{"formula": "PtHf₂S₆", "sg": "R3̄", "case": "under 2 GPa pressure", "xc": "HSE06+D3(BJ)", "strong-absorption edge at α = 10 × 10⁴ cm⁻¹ [eV]": 2.329, "reflectance R at λ = 589 nm [%]": 34.27, "n(193 nm)": 2.296, "imaginary refractive index (193 nm)": 1.807}
{"formula": "MoSr₃O₆", "sg": "C2/m", "xc": "mBEEF", "strong-absorption edge at α = 10 × 10⁴ cm⁻¹ [eV]": 3.321, "reflectance R at λ = 589 nm [%]": 15.31, "n(589 nm)": 2.286, "imaginary refractive index (589 nm)": 0.000, "n(193 nm)": 1.918, "imaginary refractive index (193 nm)": 0.072}
{"formula": "SnAlCuSe₄", "sg": "I4̄", "xc": "mBJ", "strong-absorption edge at α = 10 × 10⁴ cm⁻¹ [eV]": 1.724, "reflectance R at λ = 589 nm [%]": 22.06, "n(589 nm)": 2.590, "imaginary refractive index (589 nm)": 0.636, "n(193 nm)": 2.290, "imaginary refractive index (193 nm)": 1.901}
{"formula": "ordered MgTiIrIn₀.₅Al₀.₅", "sg": "P4̄m2", "case": "-1% (001) biaxial strain", "xc": "DFT-r2SCAN", "strong-absorption edge at α = 10 × 10⁴ cm⁻¹ [eV]": 1.483, "reflectance R at λ = 589 nm [%]": 58.17, "n(589 nm)": 5.544, "imaginary refractive index (589 nm)": 3.192, "n(193 nm)": 1.526, "imaginary refractive index (193 nm)": 2.191}
{"formula": "PtZr₂S₆", "sg": "P3̄1m", "xc": "DFT (LDA)", "strong-absorption edge at α = 10 × 10⁴ cm⁻¹ [eV]": 1.438, "reflectance R at λ = 589 nm [%]": 38.15, "n(589 nm)": 3.198, "imaginary refractive index (589 nm)": 1.748, "n(193 nm)": 1.873, "imaginary refractive index (193 nm)": 1.534}
{"formula": "SrAl2O4", "sg": "P21", "case": "-1% biaxial strain in the (010) plane", "xc": "revM11", "strong-absorption edge at α = 10 × 10⁴ cm⁻¹ [eV]": 12.47, "reflectance R at λ = 589 nm [%]": 3.568, "n(589 nm)": 1.466, "imaginary refractive index (589 nm)": 0.000, "n(193 nm)": 1.512, "imaginary refractive index (193 nm)": 0.000, "measured": "unstrained SrAl2O4 (P21): refractive index 1.649 (at 589 nm, least principal value)"}
{"formula": "InSO3H", "sg": "P-1", "xc": "DFT-r2SCAN", "strong-absorption edge at α = 10 × 10⁴ cm⁻¹ [eV]": 4.137, "reflectance R at λ = 589 nm [%]": 11.39, "n(589 nm)": 2.019, "imaginary refractive index (589 nm)": 0.000, "n(193 nm)": 2.234, "imaginary refractive index (193 nm)": 0.836}
{"formula": "NiRbO₆I", "sg": "P312", "case": "under 1.5 GPa pressure", "xc": "DFT-PBEsol", "strong-absorption edge at α = 10 × 10⁴ cm⁻¹ [eV]": 1.563, "reflectance R at λ = 589 nm [%]": 22.04, "n(589 nm)": 2.501, "imaginary refractive index (589 nm)": 0.758, "n(193 nm)": 1.261, "imaginary refractive index (193 nm)": 0.165}
{"formula": "Sr₂SH₂", "sg": "P3̄m1", "case": "+4.5% [11̄00]/[0001] shear strain", "xc": "WC", "strong-absorption edge at α = 10 × 10⁴ cm⁻¹ [eV]": 3.122, "reflectance R at λ = 589 nm [%]": 15.42, "n(589 nm)": 2.293, "imaginary refractive index (589 nm)": 0.000, "n(193 nm)": 2.005, "imaginary refractive index (193 nm)": 1.499}
{"formula": "YbI₂", "sg": "Pnnm", "case": "+3.6% [001]/[100] shear strain", "xc": "r²SCANh", "strong-absorption edge at α = 10 × 10⁴ cm⁻¹ [eV]": 5.613, "reflectance R at λ = 589 nm [%]": 10.61, "n(589 nm)": 1.966, "imaginary refractive index (589 nm)": 0.000, "n(193 nm)": 2.694, "imaginary refractive index (193 nm)": 1.063}
{"formula": "MoO₃-II", "case": "+1.5% [100]/[010] shear strain", "xc": "rev-vdW-DF2", "strong-absorption edge at α = 10 × 10⁴ cm⁻¹ [eV]": 2.915, "reflectance R at λ = 589 nm [%]": 23.39, "n(589 nm)": 2.873, "imaginary refractive index (589 nm)": 0.000, "n(193 nm)": 1.832, "imaginary refractive index (193 nm)": 0.952, "measured": "unstrained MoO3 (Pnma): refractive index 2.3"}
{"formula": "MgTe", "sg": "P42/mnm", "case": "+0.5% uniaxial strain along [100]", "xc": "TASK", "strong-absorption edge at α = 10 × 10⁴ cm⁻¹ [eV]": 5.331, "reflectance R at λ = 589 nm [%]": 11.40, "n(589 nm)": 2.019, "imaginary refractive index (589 nm)": 0.000, "n(193 nm)": 2.862, "imaginary refractive index (193 nm)": 1.862}